Calculations on orthorhombic francium gold plutonium selenide FrAuPuSe3 (Cmcm, #63) with r2SCAN+rVV10 yield a DOS effective mass md* of the conduction band of 7.5 m₀, an effective DOS Nc (T = 300 K) of 5.1e+20 cm⁻³, an energy difference from the first conduction band to the next with the same spin of 0.00 eV, an effective mass of holes of 1.9 m₀, a hole density-of-states effective mass of 2.9 m₀ and an effective valence band density of states (300 K) of 1.2e+20 cm⁻³.
With r2SCAN+U, we obtain for NbVO4 (C2/m) a DOS effective mass md* of the conduction band of 6.9 m₀, an effective DOS Nc (T = 300 K) of 4.5e+20 cm⁻³, an energy difference from the first conduction band to the next with the same spin of 0.02 eV, an effective mass of holes of 11 m₀, a hole density-of-states effective mass of 10 m₀ and an effective valence band density of states (300 K) of 8e+20 cm⁻³.
With r2SCAN+rVV10, we obtain for monoclinic Tl2PuSbSe4 (P2/m, #10) a DOS effective mass md* of the conduction band of 0.59 m₀, an effective DOS Nc (T = 300 K) of 1.1e+19 cm⁻³, an energy difference from the first conduction band to the next with the same spin of 0.13 eV, an effective mass of holes of 8.6 m₀, a hole density-of-states effective mass of 4.0 m₀ and an effective valence band density of states (300 K) of 2e+20 cm⁻³.
Calculations on orthorhombic barium praseodymium indium selenide Ba2PrInSe5 (Cmc21, #36) with r2SCAN+rVV10 yield a DOS effective mass md* of the conduction band of 0.27 m₀, an effective DOS Nc (T = 300 K) of 3.5e+18 cm⁻³, an energy difference between the first and second conduction bands of 0.49 eV, an effective mass of holes of 0.89 m₀, a hole density-of-states effective mass of 1.2 m₀ and an effective valence band density of states (300 K) of 3.2e+19 cm⁻³.
Calculations on monoclinic Ba2GeSb2 (P21/c, #14) with r2SCAN+rVV10 yield a DOS effective mass md* of the conduction band of 1.0 m₀, an effective DOS Nc (T = 300 K) of 2.6e+19 cm⁻³, an energy difference between the first and second conduction bands of 0.15 eV, an effective mass of holes of 0.60 m₀, a hole density-of-states effective mass of 0.58 m₀ and an effective valence band density of states (300 K) of 1.1e+19 cm⁻³.
With r2SCAN+rVV10, we obtain for triclinic C26H32Cl4N4O2Pt (P-1, #2) a DOS effective mass md* of the conduction band of 17 m₀, an effective DOS Nc (T = 300 K) of 1.7e+21 cm⁻³, an energy difference between the first and second conduction bands of 0.24 eV, an effective mass of holes of 14 m₀, a hole density-of-states effective mass of 8.9 m₀ and an effective valence band density of states (300 K) of 6.7e+20 cm⁻³.
With r2SCAN+rVV10, we obtain for RbLa2Br6 (C2/m) a DOS effective mass md* of the conduction band of 2.0 m₀, an effective DOS Nc (T = 300 K) of 7.1e+19 cm⁻³, an energy difference from the first conduction band to the next with the same spin of 0.75 eV, an effective mass of holes of 1.5 m₀, a hole density-of-states effective mass of 3.6 m₀ and an effective valence band density of states (300 K) of 1.7e+20 cm⁻³.
With r²SCAN, we obtain for tetragonal GdLuCu2O2S2 (P4mm, #99) a DOS effective mass md* of the conduction band of 0.35 m₀, an effective DOS Nc (T = 300 K) of 5.2e+18 cm⁻³, an energy difference from the first conduction band to the next with the same spin of 0.63 eV, an effective mass of holes of 1.2 m₀, a hole density-of-states effective mass of 2.9 m₀ and an effective valence band density of states (300 K) of 1.2e+20 cm⁻³.